formula; space group; method; result
hexagonal AlMn3Hf2; P63/mmc; DFT-PBEsol; "shear modulus 83 GPa; Young's modulus 218 GPa"
tetragonal Mn6WNb; P4/nmm; DFT-r2SCAN; "largest atomic moment 3.90 μB; magnetisation 0.00 T; size of the spin polarisation at Fermi level 0.00 %"
orthorhombic molybdenum monocarbide; Amm2; DFT-r2SCAN; volume 10.3 Å³/atom
Ba2InPaO6; I4/m; r2SCANh; "calculated least direct gap 4.73 eV; calculated band gap with spin-orbit coupling 4.40 eV; density 7.49 g/cm³; energy above competing phases -66 meV/atom"
SrW4Ge; Pmm2; DFT-r2SCAN; energy of formation -0.17 eV/atom
tetragonal Al3MnTi4; P4/mmm; DFT-r2SCAN; "largest atomic moment 3.68 μB; magnetisation 0.01 T; size of the spin polarisation at Fermi level 30 %; lead of parallel spins over the best other order 75 meV per magnetic atom"
tetragonal In3Rh; P42/mnm; DFT-r2SCAN; volume 22.2 Å³/atom
orthorhombic VTi2CN2; Immm; DFT-r2SCAN; net moment 0.00 μB/atom
GeSi2Te5; P21/c; r2SCAN+rVV10; energy of formation -0.06 eV/atom
triclinic Cr2InBS6; P-1; r2SCAN+rVV10; net moment 0.00 μB/atom
monoclinic InPtFeO5; P2/m; r2SCAN+U; net moment 0.00 μB/atom
monoclinic YMg2O6P; C2; r2SCAN+rVV10; net moment 0.00 μB/atom
rhombohedral Zn2HfMg; R3m; DFT-r2SCAN; energy of formation -0.19 eV/atom
orthorhombic TiZr2O6; Pbcn; DFT-r2SCAN; "density 5.51 g/cm³; energy above competing phases 15 meV/atom; cohesive energy 7.27 eV/atom"
BaPdSc2O6; P63/mcm; DFT-r2SCAN; calculated least direct gap 2.55 eV
monoclinic AsSeS; C2/m; DFT-HSE06; calculated band gap 0.56 eV